Computed values

At the transition-state theory on HSE06-D3(BJ)//r2SCAN+rVV10 level, tricarbonyl(trimethylenemethane)ruthenium adsorbed on a full inhibitor layer of (dimethylamino)trimethylsilane (bound by SiMe3(NMe2) + H* → SiC3H9* + C2H7N; 3.4 per nm²), less one molecule per cell, on amorphous InGaZnO4 film surface with an areal OH density of 6.9/nm² (1.16 nm² surface unit cell) (remark: not checked against measurements; one patch of a glass that a learned potential made; the slab has a lower form; with estimated vibrations) shows an Arrhenius activation energy for molecular desorption (250 °C) of 0.49 eV, a 150 °C rate constant for desorption as the intact molecule, as log10(k/s⁻¹) of 11.6 and a 250 °C rate constant for desorption as the intact molecule, as log10(k/s⁻¹) of 12.8.

At the r2SCAN+rVV10 level, the reaction O-H* + SiH2Me2 → O-SiHMe2* + H2 (first ligand exchange) on a-SiO2 surface with an areal OH density of 4.1 × 10¹⁴ cm⁻² (1.45 nm² surface cell) (remark: one patch of a glass that a learned potential made; charges from the smooth valence density) shows a transition-state Bader charge of the reacting silicon atom of 2.80 e.

At the r2SCAN+rVV10 level, H2O adsorbed on hydroxylated monoclinic HfO2(001), with 7.6 bridging OH per nm² (coverage 0.95 per nm², intact) shows a net Bader charge of the adsorbate of 0.02 e and a vacuum-level change caused by the adsorbate of -0.24 eV.